Simulation summary

Compound	Method	Average interband contribution to Im(ε) in the 800–2500 nm range
CaBe2Ge2-type NdNi2As2	r²SCAN	34